Relaxed structures from a DFT study of an extra C atom in amorphous Ru37Ta37N26

They can include metastable forms, forms that only their symmetry keeps from distorting, and reference structures, such as a clean host or a free molecule. Many lattices were held, and may come from another functional. Learned potentials proposed many of the starting structures, and made any amorphous part.

A cell of the glass with one added C atom (1 C, 28 N, 40 Ru and 40 Ta atoms), relaxed in r2SCAN:
109
Lattice="11.3928 -0.431 -0.1906 -0.4366 11.1697 0.1315 -0.1935 0.1338 11.4215" pbc="T T T"
Ru 6.868 1.885 -0.064
Ru 9.576 2.559 -0.057
N 9.289 4.598 0.117
Ta 2.668 2.247 0.266
N 9.823 10.441 0.274
Ta 10.645 8.398 0.525
Ru 4.119 8.717 0.632
N 1.193 9.839 0.791
Ta 11.2 1.028 0.934
N 7.327 9.388 1.003
Ru 0.491 3.819 1.585
Ru 6.207 4.511 1.589
N 10.075 6.731 1.638
Ru 5.616 10.72 1.614
Ru 2.955 10.978 1.601
Ru 4.972 2.001 1.7
Ru 8.122 7.465 1.663
Ru 3.457 4.131 1.878
Ta 8.203 1.603 2.083
Ta 9.148 4.778 2.114
Ru 2.995 6.825 2.204
Ru 5.597 7.004 2.191
Ta 8.917 10.087 2.184
Ta 0.548 6.244 2.361
N 10.842 9.282 2.559
Ta 1.483 9.05 2.795
N 10.162 0.752 2.851
Ru 2.019 1.911 2.864
N 7.579 -0.176 3.001
Ru 4.122 9.113 3.138
N 8.947 3.15 3.332
Ru 6.789 3.174 3.637
Ta 6.749 8.908 3.572
Ta 9.785 7.698 3.673
Ta 10.968 2.59 3.8
Ta 0.457 0.138 3.889
Ru 7.488 6.073 3.894
Ta 5.821 0.643 3.962
Ru 1.937 4.421 3.99
Ta 4.689 5.449 3.964
Ru 4.122 2.732 4.139
N 0.409 7.607 4.152
N 8.852 9.438 4.361
Ru 3.2 0.023 4.453
Ru 10.986 5.365 4.553
C 2.679 9.083 4.743
Ta 8.993 0.274 4.838
Ta 2.199 6.862 5.024
Ta 8.592 4.157 5.229
N 11.121 0.958 5.368
N 6.599 8.466 5.549
Ru 0.789 9.347 5.493
N 10.674 3.686 5.602
N 4.316 6.615 5.639
Ta 4.553 8.648 5.647
Ta 1.947 1.944 5.761
Ru 5.827 3.985 5.82
Ru 6.2 10.541 6.226
Ru 7.334 1.979 6.259
Ru 4.67 1.466 6.403
Ta 6.559 6.426 6.396
Ru 9.282 6.499 6.398
Ta 8.44 8.806 6.397
Ru 3.35 3.906 6.455
N 10.607 8.49 6.581
Ta 10.019 2.254 6.927
Ta 0.871 4.992 6.999
N 1.729 6.821 7.014
Ta 2.862 10.553 7.145
Ta -0.455 11.008 7.184
Ru 8.763 0.163 7.405
N 1.726 0.653 7.552
N 3.845 8.708 7.561
Ta 3.731 6.573 7.677
Ru 7.823 4.542 7.776
N 1.733 3.319 7.91
Ru 5.948 8.609 8.261
Ta 5.614 3.382 8.379
Ta 6.173 0.437 8.521
Ta 3.165 1.801 8.536
Ru 10.279 4.765 8.501
Ta -0.465 8.386 8.735
N 10.116 2.653 8.92
Ru 7.983 2.187 9.035
Ta 8.137 6.891 8.957
Ru 8.667 9.396 9.041
Ru 3.122 4.415 9.117
N 10.787 9.998 9.073
Ru 5.585 5.899 9.219
Ru 1.546 6.684 9.169
N 3.234 10.896 9.263
N 1.443 8.743 9.448
Ta 10.381 0.664 9.612
Ta 3.494 8.817 9.596
N 6.603 10.013 9.682
Ta 0.667 3.672 9.768
N 9.665 7.625 10.241
Ta 1.356 10.715 10.416
N 0.877 1.53 10.6
N 7.044 6.621 10.641
Ru 4.41 0.919 10.722
Ta 7.257 4.548 10.825
Ta 10.621 5.76 10.772
Ru 4.706 3.638 10.924
Ta 8.072 -0.061 10.961
Ta 6.203 8.426 10.979
Ta 4.014 6.208 11.297
Ru 1.743 5.309 11.427
Ru 1.355 7.984 11.462

A cell of the glass with one added C atom (1 C, 28 N, 40 Ru and 40 Ta atoms), relaxed in r2SCAN:
109
Lattice="11.3928 -0.431 -0.1906 -0.4366 11.1697 0.1315 -0.1935 0.1338 11.4215" pbc="T T T"
Ru 9.567 2.548 -0.049
N 9.292 4.6 0.099
Ru 1.604 7.828 0.113
Ta 2.665 2.207 0.249
N 9.879 10.415 0.326
Ru 4.191 8.857 0.525
Ta 10.685 8.37 0.585
N 7.399 9.354 0.927
N 1.251 9.792 0.881
Ta 11.195 0.999 0.962
Ru 0.48 3.796 1.645
Ru 6.215 4.376 1.565
Ru 5.681 10.759 1.574
Ru 4.96 1.973 1.676
N 10.128 6.702 1.665
Ru 2.984 10.983 1.7
C 4.602 5.572 1.777
Ru 8.188 7.518 1.758
Ru 3.238 4.117 1.897
Ta 8.206 1.566 2.068
Ta 9.183 4.762 2.105
Ru 3.06 6.957 2.122
Ru 5.72 7.18 2.091
Ta 8.909 10.037 2.222
Ta 0.64 6.235 2.338
N 10.859 9.247 2.647
Ru 1.999 1.811 2.844
N 10.156 0.701 2.867
Ta 1.544 9.059 2.927
N 7.58 -0.235 3.026
Ru 4.21 9.08 3.1
N 8.937 3.126 3.323
Ru 6.791 3.081 3.636
Ta 9.828 7.645 3.742
Ta 10.912 2.523 3.81
Ta 6.756 8.901 3.825
Ta 0.468 0.096 3.932
Ta 5.733 0.584 3.899
Ru 7.38 6.044 3.907
Ru 1.884 4.302 4.034
Ta 4.689 5.456 3.999
Ru 4.109 2.723 4.122
N 0.475 7.547 4.112
N 8.828 9.416 4.442
Ru 3.153 -0.011 4.467
Ru 11.004 5.311 4.519
Ta 8.902 0.302 4.859
Ta 2.186 6.733 5.008
Ta 8.595 4.165 5.202
N 11.117 0.909 5.36
Ta 4.249 8.833 5.43
N 10.68 3.655 5.592
N 4.249 6.715 5.585
Ta 1.945 1.972 5.728
Ru 1.007 9.16 5.737
Ru 5.832 3.975 5.779
N 6.378 8.567 5.887
Ru 6.101 10.615 6.232
Ru 7.337 1.987 6.316
Ta 6.516 6.428 6.331
Ru 9.257 6.518 6.343
Ru 4.665 1.53 6.419
Ru 3.325 3.972 6.402
Ta 8.402 8.844 6.46
N 10.564 8.5 6.569
Ta 10.006 2.269 6.944
Ta 0.809 5.075 7.029
N 1.664 6.941 7.018
Ta 2.787 10.563 7.129
Ta -0.417 11.019 7.158
Ru 8.78 0.138 7.408
N 1.7 0.759 7.506
N 3.869 8.744 7.541
Ta 3.713 6.657 7.618
Ru 7.839 4.529 7.717
N 1.734 3.401 7.867
Ru 5.985 8.685 8.212
Ta 5.604 3.442 8.345
Ta 3.156 1.838 8.519
Ru 10.27 4.789 8.502
Ta 6.188 0.49 8.553
Ta -0.41 8.376 8.682
N 10.087 2.664 8.94
Ta 8.242 6.837 8.913
Ru 3.137 4.474 9.048
Ru 7.981 2.21 9.054
Ru 5.612 5.947 9.149
Ru 8.673 9.32 9.12
N 10.803 9.99 9.058
Ru 1.607 6.731 9.21
N 3.105 10.951 9.259
N 1.449 8.753 9.518
Ta 10.386 0.636 9.591
Ta 3.517 8.904 9.57
N 6.706 10.046 9.608
Ta 0.676 3.614 9.714
N 9.752 7.635 10.237
Ta 1.326 10.686 10.482
N 0.883 1.516 10.579
N 7.096 6.591 10.555
Ru 4.412 0.808 10.735
Ta 10.662 5.752 10.811
Ru 4.654 3.61 10.871
Ta 7.238 4.569 10.875
Ta 6.29 8.414 10.884
Ta 8.122 -0.058 10.971
Ta 3.952 6.272 11.135
Ru 6.661 1.997 11.324
Ru 1.689 5.206 11.316

A cell of the glass with one added C atom (1 C, 28 N, 40 Ru and 40 Ta atoms), relaxed in r2SCAN:
109
Lattice="11.2537 -0.0185 0.0531 -0.0198 11.4927 -0.0211 0.05 -0.0218 11.5057" pbc="T T T"
Ta 4.566 1.583 0.098
Ru 5.951 3.741 0.102
Ta 2.115 6.799 0.182
Ru 10.394 1.572 0.259
N 0.235 5.972 0.426
Ru 8.782 10.767 0.499
Ru 7.644 1.57 0.566
Ta 0.612 3.942 0.682
Ta 9.418 6.048 0.87
Ru 4.166 5.548 1.041
Ru 2.16 1.982 1.211
Ru 10.468 8.654 1.208
Ta 7.711 8.369 1.28
Ru 2.043 9.067 1.256
Ta 4.72 8.154 1.524
Ru 4.149 10.723 1.502
N 5.814 0.632 1.606
Ru 9.186 3.567 1.6
Ta 0.748 -0.001 1.91
Ru 4.321 3.164 2.186
Ru 6.764 4.989 2.337
N 8.065 6.629 2.45
Ru 0.519 6.688 2.359
Ru 6.826 10.627 2.369
Ru 9.141 0.916 2.616
Ta 6.681 2.377 2.816
Ru 2.16 4.482 2.818
Ru 11.193 2.45 2.914
Ru 9.278 9.956 3.02
Ru 2.997 7.072 3.145
Ru 4.863 0.668 3.532
Ta 0.66 8.974 3.529
Ta 2.354 1.937 3.763
Ta 6.434 7.193 3.805
Ru 4.841 9.382 3.769
Ru 2.506 10.645 3.797
Ru 10.938 4.832 3.919
Ta 4.561 4.942 3.949
Ta 9.466 7.024 3.873
Ru 8.85 3.343 4.12
Ru 11.211 -0.003 4.463
Ru 7.413 9.449 4.697
N 7.068 2.397 4.902
Ta 8.284 0.685 5.054
N 3.725 0.882 5.197
Ta 1.922 4.564 5.321
Ru 9.994 9.218 5.333
N 5.578 6.147 5.365
Ru 0.749 7.117 5.362
Ta 3.185 8.185 5.369
Ta 7.159 4.66 5.518
Ta 10.811 2.402 5.666
N 1.616 2.583 5.711
Ta 5.194 2.468 5.799
N 3.923 4.045 5.841
Ta 4.968 10.811 6.035
Ru 8.253 7.207 6.144
N 6.936 11.005 6.081
Ru 1.198 9.777 6.158
Ta 2.03 0.7 6.331
N 2.543 6.328 6.296
Ru 5.632 8.061 6.341
Ta 10.306 5.322 6.356
N 9.174 1.567 6.665
Ru 10.16 11.342 6.93
Ta 4.411 5.741 7.042
N 8.355 5.338 7.087
N 6.395 3.573 7.188
Ta 8.047 9.739 7.25
N 5.082 1.068 7.405
N 10.642 3.574 7.485
Ta 8.528 3.244 7.635
Ta 10.569 8.204 7.703
Ru 3.53 9.216 7.938
C 1.474 8.755 7.952
Ta 1.639 6.683 8.09
N 8.378 7.901 8.227
N 2.139 0.88 8.272
N 10.738 6.213 8.33
N 9.988 10.114 8.624
Ta 0.81 10.793 8.735
Ta 5.834 2.317 8.849
Ta 5.992 8.245 8.822
Ta 3.986 0.019 8.977
Ru 6.007 4.965 8.976
N 7.891 1.907 9.108
Ta 8.521 6.074 9.088
Ta 11.002 4.394 9.286
N 7.297 9.917 9.267
Ta 9.264 0.4 9.551
Ru 3.801 6.714 9.587
N 3.863 2.302 9.662
N 11.118 1.048 9.82
Ru 1.745 8.781 10.039
N 5.653 0.56 10.098
Ta 1.832 1.815 10.066
N 1.525 3.858 10.174
Ta 9.076 8.878 10.166
Ta 3.638 4.28 10.343
Ru 10.962 6.912 10.27
Ta 8.282 3.493 10.499
Ru 4.119 9.131 10.691
Ta 6.429 10.465 10.982
N 10.208 3.578 11.141
Ta 6.281 6.26 11.123
N 8.204 7.125 11.096
Ru 2.511 11.101 11.173
N 6.037 8.37 11.278
Ru 11.251 10.453 11.259

A cell of the glass with one added C atom (1 C, 28 N, 40 Ru and 40 Ta atoms), relaxed in r2SCAN:
109
Lattice="11.2537 -0.0185 0.0531 -0.0198 11.4927 -0.0211 0.05 -0.0218 11.5057" pbc="T T T"
Ru 5.92 3.724 0.055
Ta 2.131 6.776 0.164
Ru 10.399 1.581 0.25
N 0.225 5.996 0.363
Ru 8.784 10.781 0.47
Ru 7.536 1.563 0.68
Ta 0.589 3.962 0.676
Ta 9.416 6.066 0.814
Ru 4.163 5.513 1.028
Ru 2.081 1.973 1.163
Ru 10.487 8.681 1.18
Ru 2.086 9.046 1.229
Ta 7.694 8.402 1.298
Ta 4.696 8.089 1.419
Ru 4.258 10.672 1.428
C 5.837 0.667 1.546
Ru 9.225 3.584 1.611
Ta 0.684 11.451 1.863
Ru 4.208 3.114 1.961
Ru 6.795 5 2.258
Ru 0.524 6.667 2.316
N 8.086 6.628 2.416
Ru 6.923 10.763 2.394
Ru 9.212 0.912 2.606
Ru 2.192 4.52 2.806
Ru 11.258 2.438 2.909
Ta 6.702 2.48 2.925
Ru 9.314 9.945 2.992
Ru 3.021 7.066 3.138
Ru 4.846 0.582 3.513
Ta 0.655 8.938 3.508
Ru 5.048 9.288 3.618
Ta 2.434 1.909 3.768
N 4.681 2.601 3.836
Ta 6.47 7.113 3.806
Ru 2.722 10.331 3.84
Ru 10.987 4.816 3.913
Ta 9.486 6.986 3.856
Ta 4.622 4.87 3.976
Ru 8.935 3.309 4.147
Ru 0.037 11.462 4.375
Ru 7.445 9.455 4.664
N 3.452 0.394 4.973
N 7.197 2.408 4.972
Ta 8.371 0.649 5.07
Ta 1.981 4.528 5.306
Ru 0.718 7.113 5.335
Ru 10.005 9.212 5.278
N 5.636 6.118 5.369
Ta 3.183 8.176 5.366
Ta 7.223 4.643 5.539
Ta 10.891 2.383 5.67
N 1.729 2.548 5.709
Ta 5.296 2.545 5.795
N 3.97 4.123 5.952
Ta 4.98 10.8 5.993
Ru 8.274 7.19 6.144
N 6.956 11.014 6.058
Ru 1.112 9.684 6.217
Ta 1.99 0.601 6.327
N 2.451 6.322 6.312
Ru 5.673 8.07 6.278
Ta 10.32 5.31 6.353
N 9.257 1.55 6.681
Ru 10.184 11.295 6.913
Ta 4.377 5.836 7.026
N 8.382 5.33 7.122
N 6.471 3.562 7.233
N 4.973 1.083 7.278
Ta 8.035 9.739 7.253
N 10.704 3.577 7.478
Ta 8.572 3.193 7.647
Ta 10.521 8.173 7.655
Ru 3.648 9.115 7.941
Ta 1.775 7.131 8.062
N 10.968 6.184 8.244
N 8.33 7.887 8.233
N 2.078 0.79 8.269
N 9.982 10.049 8.6
Ta 0.806 10.637 8.654
Ta 5.807 2.281 8.796
Ta 3.932 -0.02 8.901
Ru 5.938 4.93 8.936
Ta 6.019 8.321 8.862
N 7.868 1.876 9.089
Ta 8.466 6.05 9.075
Ta 10.97 4.405 9.304
N 7.352 10.006 9.263
Ta 9.175 0.301 9.55
N 3.796 2.271 9.57
Ru 3.807 6.704 9.608
N 11.062 0.921 9.82
N 5.61 0.529 9.975
Ta 1.74 1.766 10.017
Ru 1.713 8.804 10.008
N 1.481 3.834 10.127
Ru 11.029 6.925 10.163
Ta 9.08 8.832 10.174
Ta 3.615 4.204 10.336
Ta 8.254 3.45 10.511
Ru 4.112 9.153 10.637
Ta 6.401 10.527 11.023
N 10.18 3.599 11.139
Ta 6.303 6.231 11.083
N 8.182 7.147 11.098
N 6.042 8.396 11.218
Ru 11.24 10.488 11.199
Ru 2.52 11.109 11.177
Ta 4.528 1.476 11.456

A cell of the glass after its guest was taken out (28 N, 40 Ru and 40 Ta atoms), relaxed in r2SCAN:
108
Lattice="11.2537 -0.0185 0.0531 -0.0198 11.4927 -0.0211 0.05 -0.0218 11.5057" pbc="T T T"
Ta 4.586 1.409 0.072
Ru 5.953 3.717 0.067
Ta 2.142 6.757 0.17
Ru 10.432 1.559 0.258
N 0.229 5.984 0.353
Ru 8.78 10.791 0.465
Ru 7.622 1.586 0.592
Ta 0.616 3.948 0.661
Ta 9.42 6.092 0.821
Ru 4.184 5.507 1.038
Ru 2.129 1.958 1.185
Ru 10.464 8.683 1.211
Ta 7.674 8.448 1.341
Ru 2.046 9.029 1.258
Ta 4.687 8.1 1.41
Ru 4.141 10.684 1.482
Ru 9.238 3.591 1.566
Ta 0.745 11.455 1.867
Ru 4.265 3.11 1.976
Ru 6.811 10.976 2.241
Ru 6.824 4.939 2.294
Ru 0.506 6.667 2.31
N 8.068 6.628 2.407
Ru 9.165 0.937 2.554
Ru 2.183 4.512 2.804
Ta 6.683 2.369 2.883
Ru 11.254 2.452 2.915
Ru 9.25 10.005 2.979
Ru 3.016 7.063 3.138
Ru 4.803 0.549 3.508
Ta 0.609 8.943 3.511
Ru 5.056 9.311 3.579
Ta 2.45 1.923 3.788
Ta 6.44 7.093 3.771
N 4.656 2.565 3.863
Ru 10.988 4.822 3.915
Ta 9.463 6.982 3.854
Ru 2.702 10.344 3.852
Ta 4.602 4.835 3.991
Ru 8.913 3.316 4.098
Ru 0.015 11.477 4.367
Ru 7.422 9.454 4.595
N 7.186 2.406 4.942
N 3.433 0.394 5.018
Ta 8.364 0.649 5.053
Ta 1.969 4.539 5.319
Ru 0.72 7.118 5.34
Ru 9.979 9.216 5.274
N 5.617 6.11 5.362
Ta 3.181 8.183 5.359
Ta 7.209 4.649 5.518
Ta 10.875 2.384 5.648
N 1.717 2.564 5.717
Ta 5.301 2.545 5.817
N 3.963 4.114 5.976
Ta 4.961 10.793 6.012
N 6.942 11.009 6.019
Ru 8.248 7.2 6.124
Ru 1.107 9.684 6.213
Ta 1.942 0.626 6.341
N 2.447 6.33 6.324
Ru 5.659 8.066 6.267
Ta 10.323 5.321 6.363
N 9.235 1.563 6.661
Ru 10.178 11.317 6.911
Ta 4.37 5.838 7.034
N 8.383 5.336 7.095
N 6.474 3.56 7.237
Ta 8.019 9.741 7.216
N 5.002 1.08 7.306
N 10.708 3.582 7.477
Ta 8.572 3.208 7.631
Ta 10.493 8.175 7.636
Ru 3.652 9.115 7.953
Ta 1.769 7.145 8.075
N 8.309 7.892 8.232
N 2.108 0.793 8.275
N 10.909 6.196 8.258
N 9.995 10.055 8.583
Ta 0.822 10.623 8.656
Ta 5.834 2.272 8.833
Ta 6.042 8.294 8.838
Ta 3.957 -0.011 8.941
Ru 5.933 4.935 8.954
N 7.908 1.904 9.106
Ta 8.486 6.045 9.063
N 7.375 10.002 9.242
Ta 10.993 4.409 9.306
Ta 9.205 0.301 9.539
Ru 3.812 6.714 9.617
N 3.841 2.216 9.665
N 11.088 0.892 9.824
N 5.662 0.527 10.012
Ta 1.768 1.746 10.038
Ru 1.738 8.796 10.02
N 1.515 3.818 10.128
Ru 11.043 6.941 10.163
Ta 9.051 8.83 10.159
Ta 3.665 4.17 10.354
Ta 8.277 3.524 10.486
Ru 4.123 9.16 10.648
Ta 6.42 10.492 11.017
N 10.217 3.542 11.112
Ta 6.326 6.233 11.098
N 8.184 7.174 11.127
N 6.039 8.389 11.225
Ru 11.24 10.453 11.218
Ru 2.507 11.089 11.162

A cell of the glass with one added C atom (1 C, 28 N, 40 Ru and 40 Ta atoms), relaxed in r2SCAN:
109
Lattice="11.3825 -0.1614 0.2602 -0.1592 11.4603 0.1303 0.2565 0.1327 11.1428" pbc="T T T"
N 0.447 8.126 0.203
Ta 0.073 6.099 0.323
Ru 4.962 3.773 0.414
C 10.962 1.481 0.611
Ru 7.664 6.734 0.63
Ru 9.749 8.238 0.563
Ta 7.651 9.85 0.568
Ru 2.234 11.139 0.774
N 4.556 5.878 1.041
Ta 2.265 8.681 1.135
Ru 8.886 4.694 1.355
Ta 10.856 10.853 1.438
Ta 4.476 1.509 1.563
Ta 1.443 2.13 1.586
N 5.972 10.028 1.827
N 8.766 11.318 1.797
Ta 2.747 5.34 1.943
Ru 6.905 2.975 2.167
Ta 9.619 1.895 2.273
Ru 11.286 3.948 2.331
Ru -0.035 8.18 2.282
Ta 7.045 0.386 2.373
N 2.798 0.503 2.421
Ta 6.108 5.571 2.361
Ru 4.206 7.695 2.472
Ru 8.927 6.922 2.946
Ru 6.746 8.386 2.92
Ru 9.165 9.624 3.005
Ru 4.255 3.441 3.114
Ta 4.259 10.275 3.135
Ru 1.502 10.267 3.201
Ru 0.017 6.055 3.613
Ru 8.758 4.314 3.756
N 2.138 5.608 3.914
Ru 10.868 0.381 3.969
Ru 1.652 3.566 4.022
Ta 2.198 7.72 4.023
Ta 2.889 1.213 4.326
Ru 5.426 1.324 4.393
Ru 8.131 1.628 4.357
Ru 4.201 5.816 4.549
N 0.847 1.742 4.691
Ru 6.702 10.518 4.678
Ta 6.352 3.707 4.786
Ru 6.977 6.196 4.902
N 2.789 10.55 4.887
Ta 10.882 8.82 5.006
Ta 10.5 2.877 5.121
Ru 8.286 8.452 5.128
Ta 5.403 8.068 5.165
Ru 3.823 3.316 5.793
Ta 9.769 5.975 5.796
N 1.225 8.359 5.842
N 9.102 4.1 5.879
Ta 9.022 11.039 5.89
Ta 1.928 5.232 5.993
Ta 4.51 10.713 6.235
Ta 1.529 10.339 6.527
N 10.871 10.347 6.469
Ru 3.015 7.518 6.586
Ta 1.395 2.21 6.656
N 0.108 5.665 6.717
Ta 6.777 1.514 6.847
N 5.677 3.448 6.837
Ru 7.499 4.413 7.106
Ta 4.852 5.505 7.149
N 8.705 0.939 7.171
N 10.985 2.839 7.24
Ru 6.795 9.594 7.177
Ta 7.456 7.088 7.39
Ru 3.698 1.253 7.488
Ta 0.174 7.611 7.483
N 3.355 9.541 7.487
Ru 9.503 8.983 7.574
N 9.473 6.88 7.72
N 1.68 0.555 7.795
Ru 2.734 3.709 8.339
N 3.634 6.816 8.44
Ta 9.494 2.286 8.531
N 7.504 2.85 8.537
Ta 0.328 4.484 8.457
Ta 4.903 8.543 8.543
N 1.027 9.275 8.533
Ru 5.592 0.065 8.722
Ta 5.418 3.049 8.902
Ta 8.137 11.051 8.931
N 10.405 0.465 9.187
Ta 2.622 10.663 9.204
N 0.243 6.485 9.306
N 9.631 4.268 9.364
Ru 6.582 5.875 9.489
Ta 2.053 7.612 9.537
Ta 1.001 1.546 9.706
Ta 9.501 6.326 9.731
Ru 7.847 8.418 9.671
Ta 10.729 9.961 9.743
Ta 4.058 5.537 10.014
Ru 3.593 1.865 10.28
N 3.478 8.919 10.322
N 6.645 11.025 10.383
Ta 7.807 3.812 10.543
N 0.987 10.997 10.555
Ru 9.35 0.917 10.903
Ru 6.489 1.472 10.905
Ru 10.662 3.43 11.007
Ru 1.981 3.989 10.959
N 2.364 6.125 11.096
Ru 5.635 7.664 11.184
Ta 4.96 10.168 11.221

A cell of the glass with one added C atom (1 C, 28 N, 40 Ru and 40 Ta atoms), relaxed in r2SCAN:
109
Lattice="11.3825 -0.1614 0.2602 -0.1592 11.4603 0.1303 0.2565 0.1327 11.1428" pbc="T T T"
N 0.471 8.116 0.228
Ta 0.107 6.083 0.338
Ru 4.984 3.755 0.424
Ru 9.781 8.237 0.578
Ta 7.666 9.847 0.586
N 11.06 1.389 0.663
Ru 7.7 6.72 0.654
Ru 2.286 11.121 0.757
N 4.597 5.859 1.05
Ta 2.289 8.668 1.172
Ru 8.933 4.677 1.371
Ta 10.881 10.773 1.487
Ta 4.511 1.495 1.593
Ta 1.483 2.115 1.608
N 5.989 10.019 1.85
N 8.815 11.31 1.811
Ta 2.782 5.337 1.961
Ru 6.943 2.96 2.18
Ta 9.661 1.901 2.255
Ru 11.315 3.949 2.338
Ru -0.003 8.139 2.315
C 2.827 0.408 2.413
Ta 7.089 0.375 2.397
Ta 6.144 5.55 2.373
Ru 4.24 7.673 2.477
Ru 6.777 8.37 2.94
Ru 8.956 6.906 2.968
Ru 9.186 9.606 3.03
Ru 4.273 3.429 3.136
Ru 1.521 10.281 3.22
Ta 4.289 10.276 3.157
Ru 0.047 6.018 3.667
Ru 8.789 4.311 3.77
N 2.161 5.61 3.925
Ru 10.892 0.393 3.967
Ru 1.678 3.567 4.031
Ta 2.242 7.727 4.042
Ta 2.901 1.186 4.323
Ru 5.462 1.317 4.432
Ru 8.18 1.622 4.354
Ru 4.227 5.81 4.566
N 0.867 1.741 4.703
Ru 6.748 10.507 4.699
Ta 6.378 3.694 4.801
Ru 7 6.183 4.918
N 2.811 10.534 4.923
Ta 10.9 8.801 5.03
Ta 10.524 2.875 5.135
Ta 5.435 8.058 5.186
Ru 8.313 8.433 5.156
Ru 3.84 3.324 5.809
Ta 9.794 5.957 5.832
N 9.114 4.086 5.895
N 1.249 8.35 5.863
Ta 9.05 11.037 5.907
Ta 1.944 5.235 6.002
Ta 4.533 10.695 6.245
N 10.892 10.339 6.486
Ru 3.04 7.51 6.609
Ta 1.546 10.334 6.552
Ta 1.424 2.212 6.664
N 0.129 5.66 6.751
Ta 6.8 1.503 6.859
N 5.698 3.437 6.851
Ru 7.519 4.407 7.124
N 8.729 0.932 7.188
Ta 4.874 5.494 7.165
Ru 6.82 9.578 7.201
N 11.012 2.834 7.256
Ta 7.48 7.074 7.415
Ru 3.729 1.254 7.492
Ta 0.2 7.609 7.509
N 3.384 9.529 7.507
Ru 9.528 8.982 7.597
N 1.701 0.57 7.819
N 9.499 6.882 7.755
Ru 2.764 3.702 8.361
Ta 9.528 2.277 8.546
N 7.54 2.849 8.55
Ta 0.366 4.479 8.478
N 3.662 6.81 8.46
Ta 4.927 8.537 8.568
N 1.054 9.276 8.553
Ru 5.614 0.059 8.736
Ta 5.458 3.046 8.919
Ta 8.152 11.047 8.955
N 10.425 0.465 9.218
Ta 2.651 10.665 9.195
N 0.274 6.473 9.328
N 9.676 4.245 9.415
Ru 6.622 5.86 9.515
Ta 2.081 7.611 9.56
Ta 1.051 1.548 9.732
Ru 7.89 8.407 9.7
Ta 9.529 6.305 9.757
Ta 10.754 9.962 9.76
Ta 4.097 5.542 10.036
Ru 3.643 1.846 10.281
N 3.486 8.928 10.344
N 6.655 11.005 10.398
Ta 7.841 3.785 10.572
N 1.006 11.001 10.573
Ru 9.367 0.899 10.915
Ru 6.531 1.448 10.927
Ru 10.718 3.367 11.018
Ru 2.027 3.978 10.981
N 2.401 6.126 11.116
Ru 5.675 7.653 11.199
Ta 4.979 10.148 11.241
